Computed values

rocksalt HfC (No. 225), (110)-oriented surface, 9.7 Å thick layer | GGA-PBE | density of electronic states g(E) within roughly 0.2 eV on either side of the Fermi level: 0.314 states/eV per atom
Re2Cr (No. 164), (0001)-oriented surface, 13.1 Å thick layer | GGA-PBE (remark: doubtful) | density of electronic states g(E) within roughly 0.2 eV on either side of the Fermi level: 1.049 states/eV per atom
Au3CuIn2 (No. 99), (110)-oriented surface, 7.5 Å thick layer | GGA-PBEsol | density of electronic states g(E) within roughly 0.2 eV on either side of the Fermi level: 0.402 states/eV per atom
TaPbSe2 (No. 187), (11-20)-oriented surface, 5.1 Å thick layer | GGA-PBE | density of electronic states g(E) within roughly 0.2 eV on either side of the Fermi level: 0.550 states/eV per atom
monoclinic CoGe (C2/m) | r²SCAN | density of electronic states g(E) within roughly 0.2 eV on either side of the Fermi level: 0.502 states/eV per atom
RbLi4La (P6/mmm) | SCAN | density of electronic states g(E) within roughly 0.2 eV on either side of the Fermi level: 0.805 states/eV per atom
face-centered cubic Ni, (110)-oriented surface, 7.3 Å thick layer | GGA-PBEsol | density of electronic states g(E) within roughly 0.2 eV on either side of the Fermi level: 1.777 states/eV per atom | spin polarization ratio near the Fermi energy: -82.68 % | largest single-site spin moment (m_max): 0.748 Bohr magnetons
TiCrN2 (No. 123), (110)-oriented surface, 6.2 Å thick layer | GGA-PBEsol | density of electronic states g(E) within roughly 0.2 eV on either side of the Fermi level: 0.510 states/eV per atom | spin polarization ratio near the Fermi energy: 42.77 % | largest single-site spin moment (m_max): 2.348 Bohr magnetons
TiS2 (No. 164) | r²SCAN (remark: doubtful) | density of electronic states g(E) within roughly 0.2 eV on either side of the Fermi level: 0.106 states/eV per atom
VSeTe (No. 164), 2D sheet, 2L | DFT-LDA (remark: doubtful) | density of electronic states g(E) within roughly 0.2 eV on either side of the Fermi level: 0.376 states/eV per atom | spin polarization ratio near the Fermi energy: -23.94 %
RuNiGe2 (No. 4), (001)-oriented surface, 9.5 Å thick layer | GGA-PBE | density of electronic states g(E) within roughly 0.2 eV on either side of the Fermi level: 0.590 states/eV per atom
hcp Cd (No. 194) | PW91 | density of electronic states g(E) within roughly 0.2 eV on either side of the Fermi level: 0.277 states/eV per atom | average band velocity magnitude at E_F: 11.90 10⁵ m/s
Li2RhPtGa4 (No. 166), (10-10)-oriented surface, 3.8 Å thick layer | GGA-PBE | density of electronic states g(E) within roughly 0.2 eV on either side of the Fermi level: 0.561 states/eV per atom
Li3Ga2 (R-3m), (0001) surface, 13.8 Å film | GGA-PBEsol | density of electronic states g(E) within roughly 0.2 eV on either side of the Fermi level: 0.406 states/eV per atom
RuRhO4 (P21/c), (001) surface, 7.7 Å film | r²SCAN+rVV10 | density of electronic states g(E) within roughly 0.2 eV on either side of the Fermi level: 0.491 states/eV per atom
InSbTe3 (No. 160) | PBE+D3 (remark: doubtful) | density of electronic states g(E) within roughly 0.2 eV on either side of the Fermi level: 0.183 states/eV per atom
CdO, (001) slab, thickness t ≈ 12 Å | revPBE (remark: doubtful) | density of electronic states g(E) within roughly 0.2 eV on either side of the Fermi level: 0.049 states/eV per atom
TiSi (No. 65) | GGA-PBE | density of electronic states g(E) within roughly 0.2 eV on either side of the Fermi level: 0.591 states/eV per atom | average band velocity magnitude at E_F: 4.487 10⁵ m/s
CeFeCoGe2 (No. 119) | GGA-PBEsol | density of electronic states g(E) within roughly 0.2 eV on either side of the Fermi level: 1.084 states/eV per atom
RuNiAl3 (I4mm) | GGA-PBE | density of electronic states g(E) within roughly 0.2 eV on either side of the Fermi level: 0.322 states/eV per atom
Cu2NiSn (No. 63), (001)-oriented surface, 4.3 Å thick layer | BLYP (remark: doubtful) | density of electronic states g(E) within roughly 0.2 eV on either side of the Fermi level: 0.606 states/eV per atom
Rh2CdSn (No. 225), (110)-oriented surface, 9.0 Å thick layer | GGA-PBEsol (remark: doubtful) | density of electronic states g(E) within roughly 0.2 eV on either side of the Fermi level: 0.474 states/eV per atom
ordered Zr0.5Ti0.5NbN2 (No. 12), (010)-oriented surface, 4.7 Å thick layer | GGA-PBE | density of electronic states g(E) within roughly 0.2 eV on either side of the Fermi level: 0.665 states/eV per atom
Ta2NbCN2 (Amm2), (010) surface, 9.2 Å film | r²SCAN | density of electronic states g(E) within roughly 0.2 eV on either side of the Fermi level: 0.425 states/eV per atom
Fe4B3 (No. 15), (001)-oriented surface, 11.2 Å thick layer | GGA-PBE | density of electronic states g(E) within roughly 0.2 eV on either side of the Fermi level: 0.639 states/eV per atom | spin polarization ratio near the Fermi energy: -39.53 % | largest single-site spin moment (m_max): 2.295 Bohr magnetons
rock-salt ScSe (Fm-3m) | MS2 | density of electronic states g(E) within roughly 0.2 eV on either side of the Fermi level: 0.589 states/eV per atom | average band velocity magnitude at E_F: 6.808 10⁵ m/s
ordered Hf0.5Ti0.5C (No. 123), (110)-oriented surface, 4.5 Å thick layer | GGA-PBE (remark: doubtful) | density of electronic states g(E) within roughly 0.2 eV on either side of the Fermi level: 0.083 states/eV per atom
IrCu5 (No. 12), (100)-oriented surface, 6.3 Å thick layer | GGA-PBEsol | density of electronic states g(E) within roughly 0.2 eV on either side of the Fermi level: 0.623 states/eV per atom
CoFe, (010) film, about 12 Å thick ({110} on the underlying cubic axes) | GGA-PBEsol | density of electronic states g(E) within roughly 0.2 eV on either side of the Fermi level: 0.970 states/eV per atom | spin polarization ratio near the Fermi energy: -64.93 % | largest single-site spin moment (m_max): 2.779 Bohr magnetons
PbBi, (110) slab, ~12 Å slab cut parallel to {100} of the cubic parent structure, with In occupying the outermost Pb sites | GGA-PBEsol (remark: doubtful) | density of electronic states g(E) within roughly 0.2 eV on either side of the Fermi level: 0.404 states/eV per atom
AuAg (No. 166), (10-10)-oriented surface, 4.2 Å thick layer | WC | density of electronic states g(E) within roughly 0.2 eV on either side of the Fermi level: 0.312 states/eV per atom
ordered Ta0.5Nb1.5VC3 (No. 12), (100)-oriented surface, 4.6 Å thick layer | GGA-PBEsol | density of electronic states g(E) within roughly 0.2 eV on either side of the Fermi level: 0.675 states/eV per atom